First-principles data

| Crystal | Space group | System | Functional | Electrical resistivity ρ of the paramagnetic phase at room temperature from DMFT [μΩ·cm] |
|---|---|---|---|---|
| L11 CoPt | R-3m | double counting: fixed, bands: r2scan, kelvin: 300 | r2SCAN+DMFT at 300 K with a fixed double counting, paramagnetic, with an assumed rate for phonons | 18 |